DD-PBE0 on HSE06 geometries run on monoclinic HfO2, Tc substitutional on Hf, charge 0, spin 3/2, about C1 symmetry, nucleus: Tc with 6 O at 1.93 to 2.16 Å, part of the defect and with the most spin (remark: transition-metal guests' couplings missed their lab check; the orbital term is left out, and may be large) finished: a_iso for technetium-99 = -347 MHz, ⁹⁹Tc dipolar hyperfine constant b (A∥ = a + 2b) = 8.12 MHz